Computed values

WSSe (P-6m2), P-6m2 order with 7% unlike pairs by GFN1-xTB (tight binding) -> relative energy vs. the P-6m2 ordering with 0% heteroatomic pairs 4.911 meV atom⁻¹
WSeTe (P-3m1), P-3m1 ordering, 0% unlike pairs by r²SCANh (remark: doubtful: it includes the strain energy of another functional's geometry) -> relative energy vs. the P-6m2 ordering with 0% heteroatomic pairs 0.062 meV atom⁻¹